First-principles data

Q: What does Boltzmann equation in r2SCAN give for LiZn₂F₅ (No. 15) (temperature: 300)?
A: The κ_l,avg (300 K, phonon BTE, r2SCAN) is 1.66 W/m·K, the lowest directional κ_L at 300 K (r2SCAN, phonon BTE) is 1.51 W/m·K, the κ_ph anisotropy ratio (max/min, 300 K, r2SCAN-BTE) is 1.29, the mean relative phonon linewidth at 300 K (BTE, r2SCAN) is 7.72 % and the proportion of κ_L due to wave-like phonon tunnelling at 300 K (Boltzmann equation, r2SCAN) is 33.59 %.

Q: What does Boltzmann equation in r2SCAN+rVV10 give for Bi₃AsS₃ (No. 160) (temperature: 300) (remark: without scattering by electrons)?
A: The κ_l,avg (300 K, phonon BTE, r2SCAN) is 2.83 W/m·K, the smallest principal value of the lattice thermal conductivity tensor at 300 K calculated with the r²SCAN functional is 0.661 W/m·K and the κ_ph anisotropy ratio (max/min, 300 K, r2SCAN-BTE) is 5.93.

Task: estimate the Boltzmann equation in r2SCAN result for CuMgInTe₃ (No. 20) (temperature: 300).
Answer: κ_l,avg (300 K, phonon BTE, r2SCAN) 6.40 W/m·K, lowest directional κ_L at 300 K (r2SCAN, phonon BTE) 5.31 W/m·K, κ_ph anisotropy ratio (max/min, 300 K, r2SCAN-BTE) 1.35, mean relative phonon linewidth at 300 K (BTE, r2SCAN) 1.38 % and proportion of κ_L due to wave-like phonon tunnelling at 300 K (Boltzmann equation, r2SCAN) 1.60 %

Task: estimate the Boltzmann equation in r2SCAN result for wurtzite SiC (temperature: 300).
Answer: κ_l,avg (300 K, phonon BTE, r2SCAN) 477.10 W/m·K, lowest directional κ_L at 300 K (r2SCAN, phonon BTE) 428.65 W/m·K, κ_ph anisotropy ratio (max/min, 300 K, r2SCAN-BTE) 1.17, mean relative phonon linewidth at 300 K (BTE, r2SCAN) 0.13 % and proportion of κ_L due to wave-like phonon tunnelling at 300 K (Boltzmann equation, r2SCAN) 0.01 %
When SiC (6H, P63mc) is measured, the thermal conductivity is 4.9 W/(cm K) (298 K).

Q: What does Boltzmann equation in r2SCAN give for SrLaMgTaO₆ (No. 4) (temperature: 300)?
A: The κ_l,avg (300 K, phonon BTE, r2SCAN) is 3.80 W/m·K, the smallest principal value of the lattice thermal conductivity tensor at 300 K calculated with the r²SCAN functional is 3.68 W/m·K, the lattice thermal conductivity anisotropy κ_max/κ_min at 300 K (r2SCAN) is 1.09, the average frequency-normalised phonon broadening at 300 K at the r2SCAN level is 2.7 % and the proportion of κ_L due to wave-like phonon tunnelling at 300 K (Boltzmann equation, r2SCAN) is 12.41 %.

Task: estimate the Boltzmann equation in r2SCAN result for ordered CuGa₀.₅Al₀.₅Te₂ (No. 82) (temperature: 300).
Answer: κ_l,avg (300 K, phonon BTE, r2SCAN) 11.10 W/m·K, lowest directional κ_L at 300 K (r2SCAN, phonon BTE) 10.99 W/m·K, κ_ph anisotropy ratio (max/min, 300 K, r2SCAN-BTE) 1.01 and average frequency-normalised phonon broadening at 300 K at the r2SCAN level 1.0 %

Q: What does Boltzmann equation in r2SCAN+rVV10 give for BiSc₃S₆ (No. 43) (temperature: 300)?
A: The κ_l,avg (300 K, phonon BTE, r2SCAN) is 2.33 W/m·K, the lowest directional κ_L at 300 K (r2SCAN, phonon BTE) is 2.08 W/m·K, the κ_ph anisotropy ratio (max/min, 300 K, r2SCAN-BTE) is 1.19, the mean relative phonon linewidth at 300 K (dispersion-corrected r2SCAN) is 2.2 % and the coherence fraction κ_C/(κ_P + κ_C) at 300 K in vdW-corrected r2SCAN is 11.4 %.

Task: estimate the Boltzmann equation in r2SCAN result for MgBe₂Se₃ (No. 36) (temperature: 300).
Answer: κ_l,avg (300 K, phonon BTE, r2SCAN) 19.89 W/m·K, lowest directional κ_L at 300 K (r2SCAN, phonon BTE) 18.39 W/m·K, κ_ph anisotropy ratio (max/min, 300 K, r2SCAN-BTE) 1.14, average frequency-normalised phonon broadening at 300 K at the r2SCAN level 0.6 % and off-diagonal share of κ_lat at 300 K with the r2SCAN meta-GGA 0.64 %

Q: What does Boltzmann equation in r2SCAN give for RbCuHfSe₃ (No. 63) (temperature: 300)?
A: The κ_l,avg (300 K, phonon BTE, r2SCAN) is 1.54 W/m·K, the lowest directional κ_L at 300 K (r2SCAN, phonon BTE) is 0.53 W/m·K, the κ_ph anisotropy ratio (max/min, 300 K, r2SCAN-BTE) is 4.27, the mean relative phonon linewidth at 300 K (BTE, r2SCAN) is 3.90 % and the proportion of κ_L due to wave-like phonon tunnelling at 300 K (Boltzmann equation, r2SCAN) is 10.56 %.

Q: What does Boltzmann equation in r2SCAN give for Sr₂ZnAsN (No. 11) (temperature: 300)?
A: The κ_l,avg (300 K, phonon BTE, r2SCAN) is 3.77 W/m·K, the lowest directional κ_L at 300 K (r2SCAN, phonon BTE) is 2.57 W/m·K, the κ_ph anisotropy ratio (max/min, 300 K, r2SCAN-BTE) is 2.03, the mean relative phonon linewidth at 300 K (BTE, r2SCAN) is 1.58 % and the proportion of κ_L due to wave-like phonon tunnelling at 300 K (Boltzmann equation, r2SCAN) is 3.08 %.

Task: estimate the Boltzmann equation in r2SCAN result for Zn₃BeS₄ (No. 121) (temperature: 300, grain: 20).
Answer: κ_l,avg (300 K, phonon BTE, r2SCAN) 18.89 W/m·K, lowest directional κ_L at 300 K (r2SCAN, phonon BTE) 18.51 W/m·K, κ_ph anisotropy ratio (max/min, 300 K, r2SCAN-BTE) 1.06, mean relative phonon linewidth at 300 K (BTE, r2SCAN) 0.75 %, proportion of κ_L due to wave-like phonon tunnelling at 300 K (Boltzmann equation, r2SCAN) 0.55 % and isotropically averaged lattice contribution to the thermal conductivity for a crystallite size of 20 nm at 300 K (DFT, r2SCAN) 2.91 W/m·K

Q: What does Boltzmann equation in r2SCAN give for Mg3MoO6 (R-3) (temperature: 300)?
A: The κ_l,avg (300 K, phonon BTE, r2SCAN) is 3.27 W/m·K, the smallest principal value of the lattice thermal conductivity tensor at 300 K calculated with the r²SCAN functional is 3.06 W/m·K, the lattice thermal conductivity anisotropy κ_max/κ_min at 300 K (r2SCAN) is 1.1, the average frequency-normalised phonon broadening at 300 K at the r2SCAN level is 4.7 % and the proportion of κ_L due to wave-like phonon tunnelling at 300 K (Boltzmann equation, r2SCAN) is 27.54 %.

Q: What does Boltzmann equation in r2SCAN give for Tb₂CTe (No. 166) (temperature: 300) (remark: without scattering by electrons; metallic, and in good metals electrons carry most of the heat; the lattice part leaves out scattering by electrons, so may be too high)?
A: The κ_l,avg (300 K, phonon BTE, r2SCAN) is 5.63 W/m·K, the smallest principal value of the lattice thermal conductivity tensor at 300 K calculated with the r²SCAN functional is 5.50 W/m·K and the κ_ph anisotropy ratio (max/min, 300 K, r2SCAN-BTE) is 1.05.

Q: What does Boltzmann equation in r2SCAN+rVV10 give for ZrMoN₂ (No. 194) (temperature: 300, grain: 20) (remark: without scattering by electrons; metallic, and in good metals electrons carry most of the heat; the lattice part leaves out scattering by electrons, so may be too high)?
A: The κ_l,avg (300 K, phonon BTE, r2SCAN) is 26.47 W/m·K, the lowest directional κ_L at 300 K (r2SCAN, phonon BTE) is 13.41 W/m·K, the κ_ph anisotropy ratio (max/min, 300 K, r2SCAN-BTE) is 2.46 and the average κ_lat (r2SCAN+vdW, 300 K, grain size 20 nm) is 9.75 W/m·K.

Q: What does Boltzmann equation in r2SCAN give for Ca₂LaAgF₈ (No. 123) (temperature: 300)?
A: The κ_l,avg (300 K, phonon BTE, r2SCAN) is 2.89 W/m·K, the lowest directional κ_L at 300 K (r2SCAN, phonon BTE) is 2.80 W/m·K, the κ_ph anisotropy ratio (max/min, 300 K, r2SCAN-BTE) is 1.05, the average frequency-normalised phonon broadening at 300 K at the r2SCAN level is 5.0 % and the off-diagonal share of κ_lat at 300 K with the r2SCAN meta-GGA is 15.67 %.

Task: estimate the Boltzmann equation in r2SCAN+rVV10 result for Al₂Te₂Se (No. 9) (temperature: 300).
Answer: κ_l,avg (300 K, phonon BTE, r2SCAN) 4.17 W/m·K, lowest directional κ_L at 300 K (r2SCAN, phonon BTE) 3.72 W/m·K, κ_ph anisotropy ratio (max/min, 300 K, r2SCAN-BTE) 1.35, mean relative phonon linewidth at 300 K (BTE, r2SCAN) 0.94 % and proportion of κ_L due to wave-like phonon tunnelling at 300 K (Boltzmann equation, r2SCAN) 1.56 %

Task: estimate the Boltzmann equation in r2SCAN+rVV10 result for ordered Mg₀.₅Zn₀.₅S (No. 33) (temperature: 300).
Answer: κ_l,avg (300 K, phonon BTE, r2SCAN) 12.88 W/m·K, lowest directional κ_L at 300 K (r2SCAN, phonon BTE) 12.38 W/m·K, κ_ph anisotropy ratio (max/min, 300 K, r2SCAN-BTE) 1.10, mean relative phonon linewidth at 300 K (BTE, r2SCAN) 1.10 % and proportion of κ_L due to wave-like phonon tunnelling at 300 K (Boltzmann equation, r2SCAN) 1.50 %

Q: What does Boltzmann equation in r2SCAN give for ZnGeAsP (No. 9) (temperature: 300)?
A: The κ_l,avg (300 K, phonon BTE, r2SCAN) is 22.50 W/m·K, the lowest directional κ_L at 300 K (r2SCAN, phonon BTE) is 21.27 W/m·K, the κ_ph anisotropy ratio (max/min, 300 K, r2SCAN-BTE) is 1.13, the mean relative phonon linewidth at 300 K (BTE, r2SCAN) is 0.71 % and the proportion of κ_L due to wave-like phonon tunnelling at 300 K (Boltzmann equation, r2SCAN) is 0.36 %.

Q: What does Boltzmann equation in r2SCAN+rVV10 give for ZrTeS (No. 164) (temperature: 300) (remark: without scattering by electrons; metallic, and in good metals electrons carry most of the heat; the lattice part leaves out scattering by electrons, so may be too high)?
A: The κ_l,avg (300 K, phonon BTE, r2SCAN) is 7.47 W/m·K, the lowest directional κ_L at 300 K (r2SCAN, phonon BTE) is 0.99 W/m·K and the maximum-to-minimum directional phonon thermal conductivity ratio at 300 K from vdW-corrected r²SCAN is 10.8.

Q: What does Boltzmann equation in r2SCAN give for Cd₂ZnSe₂S (No. 44) (temperature: 300)?
A: The κ_l,avg (300 K, phonon BTE, r2SCAN) is 6.51 W/m·K, the lowest directional κ_L at 300 K (r2SCAN, phonon BTE) is 6.09 W/m·K, the κ_ph anisotropy ratio (max/min, 300 K, r2SCAN-BTE) is 1.11, the average frequency-normalised phonon broadening at 300 K at the r2SCAN level is 2.3 % and the off-diagonal share of κ_lat at 300 K with the r2SCAN meta-GGA is 1.29 %.

Q: What does Boltzmann equation in r2SCAN give for CaGaO(BO₃) (No. 37) (temperature: 300, grain: 20)?
A: The κ_l,avg (300 K, phonon BTE, r2SCAN) is 3.44 W/m·K, the lowest directional κ_L at 300 K (r2SCAN, phonon BTE) is 2.95 W/m·K, the κ_ph anisotropy ratio (max/min, 300 K, r2SCAN-BTE) is 1.38, the mean relative phonon linewidth at 300 K (BTE, r2SCAN) is 2.52 %, the proportion of κ_L due to wave-like phonon tunnelling at 300 K (Boltzmann equation, r2SCAN) is 13.80 % and the average lattice thermal conductivity at 300 K for a grain size of 20 nm (BTE, r2SCAN) is 1.65 W/m·K.

Q: What does Boltzmann equation in r2SCAN+rVV10 give for orthorhombic SiSe₂ (No. 72) (temperature: 300, grain: 1)?
A: The κ_l,avg (300 K, phonon BTE, r2SCAN) is 5.53 W/m·K, the lowest directional κ_L at 300 K (r2SCAN, phonon BTE) is 0.71 W/m·K, the κ_ph anisotropy ratio (max/min, 300 K, r2SCAN-BTE) is 21.36, the mean relative phonon linewidth at 300 K (BTE, r2SCAN) is 1.75 %, the proportion of κ_L due to wave-like phonon tunnelling at 300 K (Boltzmann equation, r2SCAN) is 2.45 % and the average lattice thermal conductivity at 300 K for a grain size of 1 nm (BTE, r2SCAN) is 0.514 W/m·K.

Q: What does Boltzmann equation in r2SCAN give for Li₂CdTiO₄ (No. 31) (temperature: 300, grain: 20)?
A: The κ_l,avg (300 K, phonon BTE, r2SCAN) is 5.90 W/m·K, the lowest directional κ_L at 300 K (r2SCAN, phonon BTE) is 3.60 W/m·K, the κ_ph anisotropy ratio (max/min, 300 K, r2SCAN-BTE) is 2.33, the mean relative phonon linewidth at 300 K (BTE, r2SCAN) is 2.06 %, the proportion of κ_L due to wave-like phonon tunnelling at 300 K (Boltzmann equation, r2SCAN) is 4.66 % and the isotropically averaged lattice contribution to the thermal conductivity for a crystallite size of 20 nm at 300 K (DFT, r2SCAN) is 2.37 W/m·K.

Task: estimate the Boltzmann equation in r2SCAN result for SrLu₂O₄ (No. 62) (temperature: 300).
Answer: κ_l,avg (300 K, phonon BTE, r2SCAN) 6.02 W/m·K, smallest principal value of the lattice thermal conductivity tensor at 300 K calculated with the r²SCAN functional 3.86 W/m·K, lattice thermal conductivity anisotropy κ_max/κ_min at 300 K (r2SCAN) 2.62, average frequency-normalised phonon broadening at 300 K at the r2SCAN level 2.2 % and proportion of κ_L due to wave-like phonon tunnelling at 300 K (Boltzmann equation, r2SCAN) 6.30 %

Task: estimate the Boltzmann equation in r2SCAN+rVV10 result for ZnAlSbTe (No. 31) (temperature: 300).
Answer: κ_l,avg (300 K, phonon BTE, r2SCAN) 15.40 W/m·K, lowest directional κ_L at 300 K (r2SCAN, phonon BTE) 14.79 W/m·K, κ_ph anisotropy ratio (max/min, 300 K, r2SCAN-BTE) 1.10, mean relative phonon linewidth at 300 K (BTE, r2SCAN) 0.71 % and proportion of κ_L due to wave-like phonon tunnelling at 300 K (Boltzmann equation, r2SCAN) 0.29 %

Q: What does Boltzmann equation in r2SCAN give for AgZnInTe₃ (No. 21) (temperature: 300)?
A: The κ_l,avg (300 K, phonon BTE, r2SCAN) is 2.16 W/m·K, the lowest directional κ_L at 300 K (r2SCAN, phonon BTE) is 1.84 W/m·K, the κ_ph anisotropy ratio (max/min, 300 K, r2SCAN-BTE) is 1.27, the mean relative phonon linewidth at 300 K (BTE, r2SCAN) is 2.58 % and the proportion of κ_L due to wave-like phonon tunnelling at 300 K (Boltzmann equation, r2SCAN) is 4.99 %.

Task: estimate the Boltzmann equation in r2SCAN result for Ag₂MgSiSe₄ (No. 121).
Answer: κ_l,avg (300 K, phonon BTE, r2SCAN) 0.82 W/m·K, lowest directional κ_L at 300 K (r2SCAN, phonon BTE) 0.62 W/m·K, κ_ph anisotropy ratio (max/min, 300 K, r2SCAN-BTE) 1.48, mean relative phonon linewidth at 300 K (BTE, r2SCAN) 6.02 % and proportion of κ_L due to wave-like phonon tunnelling at 300 K (Boltzmann equation, r2SCAN) 19.77 %

Task: estimate the Boltzmann equation in r2SCAN result for ordered CuIn₀.₅Al₀.₅SeS (No. 1).
Answer: κ_l,avg (300 K, phonon BTE, r2SCAN) 4.98 W/m·K, lowest directional κ_L at 300 K (r2SCAN, phonon BTE) 4.76 W/m·K, κ_ph anisotropy ratio (max/min, 300 K, r2SCAN-BTE) 1.09, mean relative phonon linewidth at 300 K (BTE, r2SCAN) 2.81 % and proportion of κ_L due to wave-like phonon tunnelling at 300 K (Boltzmann equation, r2SCAN) 1.72 %

Q: What does Boltzmann equation in r2SCAN give for ordered Mg₀.₂Zn₀.₈S (No. 82) (temperature: 300, grain: 20)?
A: The κ_l,avg (300 K, phonon BTE, r2SCAN) is 20.42 W/m·K, the lowest directional κ_L at 300 K (r2SCAN, phonon BTE) is 19.72 W/m·K, the κ_ph anisotropy ratio (max/min, 300 K, r2SCAN-BTE) is 1.05, the mean relative phonon linewidth at 300 K (BTE, r2SCAN) is 1.47 %, the proportion of κ_L due to wave-like phonon tunnelling at 300 K (Boltzmann equation, r2SCAN) is 0.79 % and the isotropically averaged lattice contribution to the thermal conductivity for a crystallite size of 20 nm at 300 K (DFT, r2SCAN) is 2.59 W/m·K.

Q: What does Boltzmann equation in r2SCAN give for SrMg₃SiN₄ (No. 8) (temperature: 300, grain: 20)?
A: The κ_l,avg (300 K, phonon BTE, r2SCAN) is 9.60 W/m·K, the lowest directional κ_L at 300 K (r2SCAN, phonon BTE) is 6.65 W/m·K, the κ_ph anisotropy ratio (max/min, 300 K, r2SCAN-BTE) is 2.05, the mean relative phonon linewidth at 300 K (BTE, r2SCAN) is 1.24 %, the proportion of κ_L due to wave-like phonon tunnelling at 300 K (Boltzmann equation, r2SCAN) is 2.62 % and the isotropically averaged lattice contribution to the thermal conductivity for a crystallite size of 20 nm at 300 K (DFT, r2SCAN) is 4.05 W/m·K.

Task: estimate the Boltzmann equation in r2SCAN result for monoclinic Cu₂SiS₃ (temperature: 300).
Answer: κ_l,avg (300 K, phonon BTE, r2SCAN) 4.44 W/m·K, smallest principal value of the lattice thermal conductivity tensor at 300 K calculated with the r²SCAN functional 4.12 W/m·K, lattice thermal conductivity anisotropy κ_max/κ_min at 300 K (r2SCAN) 1.23, average frequency-normalised phonon broadening at 300 K at the r2SCAN level 3.8 % and proportion of κ_L due to wave-like phonon tunnelling at 300 K (Boltzmann equation, r2SCAN) 3.50 %
As measured, Cu2SiS3 (Cc) has a thermal conductivity of 1.2 W/(m K) (low-temperature allotrope, polycrystal, 298 K).

Q: What does Boltzmann equation in r2SCAN give for ordered Mg₀.₇₅Cd₀.₂₅S (No. 31) (temperature: 300)?
A: The κ_l,avg (300 K, phonon BTE, r2SCAN) is 8.91 W/m·K, the lowest directional κ_L at 300 K (r2SCAN, phonon BTE) is 7.94 W/m·K, the κ_ph anisotropy ratio (max/min, 300 K, r2SCAN-BTE) is 1.19, the mean relative phonon linewidth at 300 K (BTE, r2SCAN) is 1.02 % and the proportion of κ_L due to wave-like phonon tunnelling at 300 K (Boltzmann equation, r2SCAN) is 2.15 %.